DFT results

| Crystal | Space group | System | Method | Remark | Electrical resistivity in the T → 0 limit [uOhm cm] | Specific residual resistivity of the defects ρ_0/c [μΩ cm per % of sites] |
|---|---|---|---|---|---|---|
| ruthenium aluminide | Pm-3m | randomly distributed substitutional Ni on Ru sites, c = 2.8/100 per lattice site, or 6% relative to Ru sites only, static ions, directional average | r2SCAN + Kubo-Greenwood on PBEsol geometries | - | 6.0 | 2.1 |
| titanium disilicide | Fddd | randomly distributed substitutional Sb on Si sites, c = 2.9/100 per lattice site, or 4% relative to Si sites only, static ions, directional average | PBEsol + Kubo-Greenwood | the extrapolation to zero broadening is over 20% unsure; may be somewhat high, as the method gives the perfect crystal a resistivity too | 4.9 | 1.7 |